{"compound": "diamond cubic Si", "system": "C_{i}, charge -1, spin 1/2, about Cs symmetry, nucleus: C with 3 Si at 1.76 to 1.81 Å, part of the defect, 1.76 Å from the atom with the most spin", "method": "DD-PBE0 on HSE06 geometries", "N↑ − N↓ in the atom's Voronoi cell [electrons]": 0.012}
{"compound": "4H-SiC", "space_group": "P6_3mc", "system": "H_{i}–O_{C} complex, 4H polytype, charge 0, spin 1/2, on the quasi-cubic site of C, about C1 symmetry, nucleus: Si with 1 H at 1.74 Å and 3 C at 1.86 to 1.89 Å, with the most spin", "method": "r2SCAN on HSE06 geometries", "remark": "this charge is never the stable one", "N↑ − N↓ in the atom's Voronoi cell [electrons]": 0.303}